DFT results

compound & space group & system & theory & bulk modulus K [GPa] \\
\hline
Fe$_{5}$Co$_{6}$Ga & Cmmm & - & DFT (PBEsol) & 213 \\
Ta$_{2}$NbW$_{5}$ & Cmmm & - & PET-MAD-S 1.6 (machine-learned potential) & 192 \\
Ca$_{2}$In & P$\bar{6}$2m & - & PET-OMAD-S (machine-learned potential) & 29 \\
Ga$_{5}$AsSb$_{4}$ & I$\bar{4}$ & at the lattice parameters of In$_{5}$AsSb$_{4}$ & r2SCAN meta-GGA & 18 \\
NiSn & C2/m & - & r2SCAN meta-GGA & 129 \\
Sc$_{3}$CrHf$_{3}$N$_{8}$ & R$\bar{3}$m & - & MACE-MPA-0 (machine-learned potential) & 204 \\
NaHSe & P2$_{1}$/m & - & HSE06 hybrid DFT & 18 \\
Ir4CuAl3 & Pmmm & - & SevenNet-0 (machine-learned potential) & 255 \\
CaCu$_{4}$In$_{2}$Sn & R$\bar{3}$m & - & DFT (PBEsol) & 58 \\
WTi$_{2}$Al$_{3}$ & Amm2 & - & PET-OMat-S (machine-learned potential) & 134 \\
Y2Ni4InSi3 & P-4m2 & - & SevenNet-l3i5 (machine-learned potential) & 131 \\
HfZrAl & P6$_{3}$/mmc & - & MACE-MPA-0 (machine-learned potential) & 111 \\